Computed values

Formula; Symmetry; Case; Method; Result
In3Cu2Ti3; No. 189; (0001)-plane biaxial strain: -0.8%; GGA-PBEsol; "cell length a 7.076 Å; unit cell dimension c 3.088 Å; mass density 7.628 g/cm3; average distance from each atom to its closest neighbor 2.676 Å; minimum distance from Ti to its nearest neighbors 2.639 Å; longest Ti–neighbour distance in the first coordination sphere 3.088 Å"
Ga4Au3NiCa2; No. 115; (100) plane strained biaxially by +3.6%, remaining dimensions unchanged; HISS; "DOS within ~0.2 eV of EF 0.342 states/eV per atom; average in-plane stress (tensile positive) 5.544 GPa"
Pu3Si2; No. 127; -; PBEsol+SOC; "DOS within ~0.2 eV of EF 3.323 states/eV per atom; max. atomic spin moment ms 4.755 μB; maximum absolute local orbital moment 2.467 μB"
InLi2Pr; No. 225; -; SevenNet-l3i5 (machine-learned potential); "longitudinal wave speed cL in a polycrystal 3.600 km/s; aggregate shear-wave velocity VS 1.847 km/s; Debye characteristic temperature from elastic data 220.3 K"